DFT results

Compound  Case  Method  Remark  NQCC C_Q for ¹⁷O [MHz]
amorphous InGaZnO4 of low density (5.53 g/cm³)  O atom (bonded to 3 In; 2.63 Å from the defect) at an O vacancy holding one H (charge -1; as H on metal; the missing O was bonded to 2 In and 1 Zn; nearest metals Zn at 1.7 Å, In at 1.7 Å, In at 2.3 Å, Zn at 3.2 Å and In at 3.3 Å)  HSE06 on r²SCAN geometries  such values missed their lab check; a learned potential made the glass; metals trap two of the electrons, and in HSE06 such forms are almost never as stable as charge +1; the sign means little, as η is near 1  3.63
amorphous multicomponent oxide with In, Ga and Zn cations in a mole ratio of 2:1:2  O atom (bonded to 2 In, 1 Ga and 1 Zn; 2.52 Å from the defect) at an O vacancy holding one H (charge +1; as H on metal; the missing O was bonded to 1 In, 1 Ga and 2 Zn; nearest metals Zn at 2.0 Å, Zn at 2.0 Å, Ga at 2.2 Å, In at 2.9 Å and Zn at 3.1 Å)  HSE06 on r²SCAN geometries  such values missed their lab check; a learned potential made the glass; includes a lasting rearrangement of the glass  2.97